## α-cristobalite SiO₂(101) surface with 4.9 single silanol groups per nm², B atom (in a molecule with no bond to the surface; bonded to 3 O) of intact adsorbed B(OMe)3, surface coverage 0.61 nm⁻²
r²SCAN ΔSCF on r²SCAN+rVV10 geometries results
remark: its lab check passed, but had no case like this
B 1s binding energy (referenced to the vacuum level of the adsorbate-free surface, calibrated to one measured line): 198.64 eV